ordered Si$_{0.5}$Ge$_{0.5}$ (P-3m1, #164), (11-20) facet, 9.9-Å-thick slab passivated with hydrogen | PBEsol (remark: doubtful: it includes the strain energy of another functional's geometry) | surface energy referenced to the bulk and molecular H$_2$: 0.251 J/m2
4H-SiC (P63mc), (10-10) surface, 8.0 Å film, hydrogen-capped | MS2 (remark: doubtful: it includes the strain energy of another functional's geometry) | surface energy referenced to the bulk and molecular H$_2$: -0.136 J/m2
germanium, (001) facet, 10.0-Å-thick slab passivated with hydrogen | LDA | surface energy referenced to the bulk and molecular H$_2$: 0.266 J/m2